At the DFT (r2SCAN) level, O-doped 4H-SiC (P6₃mc, 3.0×10²¹ cm⁻³, 6.25% of Si sites substituted) (periodic array of neutral dopants, site beside 4 C (quasi-cubic), at the undoped r2SCAN lattice, site symmetry m, no spin-orbit coupling) (remark: not checked against measurements; the structure may be peculiar to so small a cell; another form is close in energy, and other methods may prefer it; the valence band edge is ill-defined) shows a theoretical mean energy of the O p level in the gap (above the valence band edge) of 0.19 eV, a theoretical bottom of the O p level in the gap (above the valence band edge) of -0.06 eV, a theoretical top of the O p level in the gap (above the valence band edge) of 0.52 eV, a filling of the O p level in the gap of 100 % and a share on O of the O p level in the gap of 34 %.